Calculations on ordered Mg0.5Zn0.5O (P3m1, No. 156) (3 + 3 superlattice) with HSE yield a D_calc of 4.253 g cm⁻³, a mean nearest-neighbour distance of 1.974 Å, a lattice parameter a of 3.264 Å, a unit-cell parameter c of 15.45 Å, an average distance d_avg from Zn to the 4 nearest atoms of 1.983 Å and an average distance d_avg from Mg to the 4 nearest atoms of 1.972 Å.

With r²SCAN, we obtain for Ba4PbP (P4/mmm, No. 123) a D_calc of 4.990 g cm⁻³, a mean nearest-neighbour distance of 3.432 Å, a lattice parameter a of 5.696 Å, a unit-cell parameter c of 8.076 Å and an average distance d_avg from Pb to the 8 nearest atoms of 3.586 Å.

With r²SCAN, we obtain for V2IrRh (Cmmm, No. 65) (2 + 2 superlattice) a D_calc of 12.23 g cm⁻³, a mean nearest-neighbour distance of 2.478 Å, a lattice parameter a of 5.737 Å, a lattice parameter b of 6.708 Å, a unit-cell parameter c of 11.21 Å and an average distance d_avg from Ir to the 13 nearest atoms of 2.726 Å.

With GGA-PBEsol, we obtain for Sn3Te (P4/mmm, No. 123) a D_calc of 6.888 g cm⁻³, a mean nearest-neighbour distance of 3.065 Å, a lattice parameter a of 4.335 Å, a unit-cell parameter c of 6.207 Å and an average distance d_avg from Te to the 6 nearest atoms of 3.078 Å.

Calculations on TiNbMoCu (Pmmm) (2 + 2 superlattice) with r²SCAN yield a D_calc of 8.039 g cm⁻³, a mean nearest-neighbour distance of 2.710 Å, a lattice parameter a of 3.234 Å, a lattice parameter b of 5.966 Å, a unit-cell parameter c of 12.86 Å and an average distance d_avg from Ti to the 14 nearest atoms of 2.887 Å.

With r²SCAN, we obtain for ordered Al0.5Ga0.5 (Amm2, No. 38) (1 + 1 superlattice) a D_calc of 4.596 g cm⁻³, a mean nearest-neighbour distance of 2.708 Å, a lattice parameter a of 3.021 Å, a lattice parameter b of 2.810 Å, a unit-cell parameter c of 8.234 Å and an average distance d_avg from Ga to the 8 nearest atoms of 2.771 Å.

With r²SCAN, we obtain for ordered Ti0.75Hf0.25 (P63/mmc, No. 194) a D_calc of 7.206 g cm⁻³, a mean nearest-neighbour distance of 2.917 Å, a lattice parameter a of 6.025 Å, a unit-cell parameter c of 4.723 Å and an average distance d_avg from Hf to the 12 nearest atoms of 2.989 Å.

Calculations on Ga4TeSeS2 (P3m1) (1 + 1 superlattice) with r2SCAN+D3(BJ) yield a D_calc of 4.684 g cm⁻³, a mean nearest-neighbour distance of 2.428 Å, a lattice parameter a of 3.753 Å, a unit-cell parameter c of 15.97 Å, an average distance d_avg from Te to the 3 nearest atoms of 2.578 Å and an average distance d_avg from Se to the 3 nearest atoms of 2.453 Å.

Calculations on YLuNb2O8 (C2) (1 + 1 superlattice) with HSE yield a D_calc of 6.623 g cm⁻³, a mean nearest-neighbour distance of 1.940 Å, a lattice parameter a of 7.012 Å, a lattice parameter b of 10.92 Å, a unit-cell parameter c of 5.055 Å and an interaxial angle β in the conventional cell of 131.6 deg.

Calculations on ordered Mg0.5Cd0.5Te (P-6m2, No. 187) (4 + 4 superlattice) with r²SCAN yield a D_calc of 5.933 g cm⁻³, a mean nearest-neighbour distance of 3.010 Å, a lattice parameter a of 4.259 Å, a unit-cell parameter c of 27.93 Å, an average distance d_avg from Mg to the 6 nearest atoms of 2.991 Å and an average distance d_avg from Cd to the 6 nearest atoms of 3.040 Å.

Calculations on FrKAgAuTe2 (P-3m1, No. 164) (2 + 2 superlattice) with r²SCAN yield a D_calc of 6.504 g cm⁻³, a mean nearest-neighbour distance of 3.114 Å, a lattice parameter a of 4.776 Å, a unit-cell parameter c of 21.25 Å, an average distance d_avg from Ag to the 3 nearest atoms of 2.757 Å and an average distance d_avg from Au to the 3 nearest atoms of 2.757 Å.

Calculations on FeCoNiPt (Pmm2) (1 + 1 superlattice) with GGA-PBEsol yield a D_calc of 12.85 g cm⁻³, a mean nearest-neighbour distance of 2.552 Å, a lattice parameter a of 3.604 Å, a lattice parameter b of 3.642 Å, a unit-cell parameter c of 7.259 Å and an average distance d_avg from Ni to the 12 nearest atoms of 2.565 Å.